First-principles data

crystal & symmetry & method & result \\
\hline
As2Se5 & Fdd2 & r2SCAN+rVV10 & electric field gradient (EFG) V_zz at arsenic nuclei -15.8 ×10²¹ V/m²; EFG asymmetry parameter η at the As site 0.17; magnitude of e²qQ/h at the As site 119 MHz; highest-frequency As NQR line 59.6 MHz \\
BiCuPtSe3 & P212121 & r2SCAN & electric field gradient (EFG) V_zz at bismuth nuclei -27.3 ×10²¹ V/m²; EFG asymmetry parameter η at the Bi site 0.91; magnitude of e²qQ/h at the Bi site 279 MHz; highest-frequency Bi NQR line 43.2 MHz; electric field gradient (EFG) V_zz at copper nuclei 2.64 ×10²¹ V/m²; EFG asymmetry parameter η at the Cu site 0.16 \\
Rb2Pa2PuSe6 & C2/m & r2SCAN+rVV10 & electric field gradient (EFG) V_zz at rubidium nuclei -4.02 ×10²¹ V/m²; EFG asymmetry parameter η at the Rb site 0.12; magnitude of e²qQ/h at the Rb site 13.0 MHz; highest-frequency Rb NQR line 6.51 MHz \\
La2Pd6As & R-3m & r2SCAN & electric field gradient (EFG) V_zz at lanthanum nuclei -1.25 ×10²¹ V/m²; EFG asymmetry parameter η at the La site 0.00; magnitude of e²qQ/h at the La site 6.25 MHz; highest-frequency La NQR line 1.34 MHz; electric field gradient (EFG) V_zz at arsenic nuclei 1.60 ×10²¹ V/m²; EFG asymmetry parameter η at the As site 0.00 \\
Fr2Hg3I8 & Cm & r2SCAN+rVV10 & electric field gradient (EFG) V_zz at francium nuclei 10.0 ×10²¹ V/m²; EFG asymmetry parameter η at the Fr site 0.13 \\
Ca2GeAs2 & P21/c & r2SCAN & electric field gradient (EFG) V_zz at germanium nuclei 12.3 ×10²¹ V/m²; EFG asymmetry parameter η at the Ge site 0.60; magnitude of e²qQ/h at the Ge site 58.4 MHz; highest-frequency Ge NQR line 9.44 MHz \\
Ba6In2O & Fm-3m & r2SCAN & electric field gradient (EFG) V_zz at barium nuclei 0.10 ×10²¹ V/m²; EFG asymmetry parameter η at the Ba site 0.00; magnitude of e²qQ/h at the Ba site 0.594 MHz; highest-frequency Ba NQR line 0.297 MHz; electric field gradient (EFG) V_zz at indium nuclei 0.00 ×10²¹ V/m²; electric field gradient (EFG) V_zz at oxygen nuclei 0.00 ×10²¹ V/m² \\
Cs3RbV2Br9 & C2/m & r2SCAN+U+rVV10 & electric field gradient (EFG) V_zz at rubidium nuclei -3.13 ×10²¹ V/m²; EFG asymmetry parameter η at the Rb site 0.13; magnitude of e²qQ/h at the Rb site 10.1 MHz; highest-frequency Rb NQR line 5.07 MHz; electric field gradient (EFG) V_zz at vanadium nuclei -3.54 ×10²¹ V/m²; EFG asymmetry parameter η at the V site 0.15 \\
Ta5Nb4Al & C2/m & r2SCAN & electric field gradient (EFG) V_zz at aluminum nuclei -0.61 ×10²¹ V/m²; EFG asymmetry parameter η at the Al site 0.96; magnitude of e²qQ/h at the Al site 2.15 MHz; highest-frequency Al NQR line 0.571 MHz \\
C7H6ClNO3S & P21/c & r2SCAN+rVV10 & electric field gradient (EFG) V_zz at nitrogen nuclei -2.39 ×10²¹ V/m²; EFG asymmetry parameter η at the N site 0.19; magnitude of e²qQ/h at the N site 1.18 MHz; highest-frequency N NQR line 0.940 MHz; electric field gradient (EFG) V_zz at sulfur nuclei -18.1 ×10²¹ V/m²; EFG asymmetry parameter η at the S site 0.21 \\
RbAgSrCl4 & P21/m & r2SCAN+rVV10 & electric field gradient (EFG) V_zz at rubidium nuclei -3.26 ×10²¹ V/m²; EFG asymmetry parameter η at the Rb site 0.42; magnitude of e²qQ/h at the Rb site 10.5 MHz; highest-frequency Rb NQR line 5.42 MHz; electric field gradient (EFG) V_zz at silver nuclei -5.40 ×10²¹ V/m²; EFG asymmetry parameter η at the Ag site 0.36 \\
K3PaNb2O9 & P-3m1 & r2SCAN & electric field gradient (EFG) V_zz at protactinium nuclei -9.75 ×10²¹ V/m²; EFG asymmetry parameter η at the Pa site 0.00; electric field gradient (EFG) V_zz at niobium nuclei 0.69 ×10²¹ V/m²; EFG asymmetry parameter η at the Nb site 0.00; magnitude of e²qQ/h at the Nb site 5.33 MHz; highest-frequency Nb NQR line 0.888 MHz \\
CaNiAl4 & Cmcm & r2SCAN & electric field gradient (EFG) V_zz at calcium nuclei 2.08 ×10²¹ V/m²; EFG asymmetry parameter η at the Ca site 0.16; magnitude of e²qQ/h at the Ca site 2.05 MHz; highest-frequency Ca NQR line 0.438 MHz; electric field gradient (EFG) V_zz at nickel nuclei 1.54 ×10²¹ V/m²; EFG asymmetry parameter η at the Ni site 0.89 \\
Ca2GaSi3 & Imm2 & r2SCAN & electric field gradient (EFG) V_zz at gallium nuclei -1.53 ×10²¹ V/m²; EFG asymmetry parameter η at the Ga site 0.38; magnitude of e²qQ/h at the Ga site 6.31 MHz; highest-frequency Ga NQR line 3.23 MHz \\
Y2RuGe & P21/m & r2SCAN & electric field gradient (EFG) V_zz at ruthenium nuclei -13.7 ×10²¹ V/m²; EFG asymmetry parameter η at the Ru site 0.41; magnitude of e²qQ/h at the Ru site 153 MHz; highest-frequency Ru NQR line 44.4 MHz; electric field gradient (EFG) V_zz at germanium nuclei -2.82 ×10²¹ V/m²; EFG asymmetry parameter η at the Ge site 0.91 \\
Fr2CuNbS4 & Fddd & r2SCAN+rVV10 & electric field gradient (EFG) V_zz at francium nuclei -10.3 ×10²¹ V/m²; EFG asymmetry parameter η at the Fr site 0.89; electric field gradient (EFG) V_zz at copper nuclei -1.39 ×10²¹ V/m²; EFG asymmetry parameter η at the Cu site 0.16; magnitude of e²qQ/h at the Cu site 7.39 MHz; highest-frequency Cu NQR line 3.71 MHz \\
BaPbMgBr6 & P-31c & r2SCAN+rVV10 & electric field gradient (EFG) V_zz at magnesium nuclei -0.064 ×10²¹ V/m²; EFG asymmetry parameter η at the Mg site 0.00; magnitude of e²qQ/h at the Mg site 0.307 MHz; highest-frequency Mg NQR line 0.092 MHz; electric field gradient (EFG) V_zz at bromine nuclei -12.9 ×10²¹ V/m²; EFG asymmetry parameter η at the Br site 0.08 \\
Ca8Bi5P & I-4 & r2SCAN+rVV10 & electric field gradient (EFG) V_zz at phosphorus nuclei 2.13 ×10²¹ V/m²; EFG asymmetry parameter η at the P site 0.00 \\
Mg2NiCuGe2 & Ibam & r2SCAN & electric field gradient (EFG) V_zz at magnesium nuclei -0.91 ×10²¹ V/m²; EFG asymmetry parameter η at the Mg site 0.02; magnitude of e²qQ/h at the Mg site 4.36 MHz; highest-frequency Mg NQR line 1.31 MHz; electric field gradient (EFG) V_zz at nickel nuclei 0.67 ×10²¹ V/m²; EFG asymmetry parameter η at the Ni site 0.85 \\
La5Ni2Ag & I4/mcm & r2SCAN & electric field gradient (EFG) V_zz at nickel nuclei -4.46 ×10²¹ V/m²; EFG asymmetry parameter η at the Ni site 0.15; magnitude of e²qQ/h at the Ni site 17.5 MHz; highest-frequency Ni NQR line 8.77 MHz; electric field gradient (EFG) V_zz at silver nuclei -1.69 ×10²¹ V/m²; EFG asymmetry parameter η at the Ag site 0.00 \\
RbLiTcBr6 & P-31c & r2SCAN+rVV10 & electric field gradient (EFG) V_zz at bromine nuclei 32.9 ×10²¹ V/m²; EFG asymmetry parameter η at the Br site 0.13; magnitude of e²qQ/h at the Br site 246 MHz; highest-frequency Br NQR line 123 MHz \\
Ti2Fe4Ga3 & P-3m1 & r2SCAN & electric field gradient (EFG) V_zz at titanium nuclei 1.74 ×10²¹ V/m²; EFG asymmetry parameter η at the Ti site 0.78; magnitude of e²qQ/h at the Ti site 10.4 MHz; highest-frequency Ti NQR line 2.08 MHz \\
LaCuSn & P63/mmc & r2SCAN & electric field gradient (EFG) V_zz at lanthanum nuclei -1.54 ×10²¹ V/m²; EFG asymmetry parameter η at the La site 0.00; magnitude of e²qQ/h at the La site 7.69 MHz; highest-frequency La NQR line 1.65 MHz; electric field gradient (EFG) V_zz at copper nuclei 6.79 ×10²¹ V/m²; EFG asymmetry parameter η at the Cu site 0.00 \\
YSc5Zn4 & P4/mmm & r2SCAN & electric field gradient (EFG) V_zz at yttrium nuclei -6.16 ×10²¹ V/m²; EFG asymmetry parameter η at the Y site 0.00 \\